Q: What does r²SCAN give for the fcc Cu Σ17(410)[001] STGB with a solute Al atom (one impurity atom per 0.79 nm²) (remark: not checked against measurements)?
A: The free-surface segregation energy from a substitutional site in bulk Cu (negative if bound) (solute left where the cleavage finds it) is -0.07 eV.

Task: estimate the r²SCAN result for phosphorus at the coincidence-lattice interface of copper (111) with the nitrogen-terminated (0001) face of WC-type TaN (solute coverage 1 atom per 0.66 nm², 4:3 coincidence cell, 30° rotation, TaN strained -0.6% and -0.6%) (remark: not checked against measurements; an idealized interface, with no sites tried inside the TaN; the fracture surfaces are metastable).
Answer: free-surface segregation energy from a substitutional site in bulk Cu (negative if bound) (solute on the Cu fracture surface) -1.00 eV

Task: estimate the r²SCAN result for In at the coincidence interface of Cu(111) with N-terminated TiN(111) (one solute atom per 0.66 nm², matched at 4:3 surface cells, rotated by 30°, TiN strained by -2.4% and -2.4%) (remark: not checked against measurements; an idealized interface, with no sites tried inside the TiN).
Answer: free-surface segregation energy from a substitutional site in bulk Cu (negative if bound) (solute on the Cu fracture surface) -1.23 eV

Task: estimate the r²SCAN result for Ti at the Cu(111)/3C-SiC(111) coincidence interface with Si-terminated SiC (solute coverage 1 atom per 0.72 nm², 13:9 coincidence cell, 13.9° rotation, SiC strained -1.4% and -1.4%) (remark: not checked against measurements; an idealized interface, with no sites tried inside the SiC; the conductor would break within itself first; includes a transfer of charge that parted faces wouldn't have).
Answer: free-surface segregation energy from a substitutional site in bulk Cu (negative if bound) (solute on the SiC fracture surface) -0.31 eV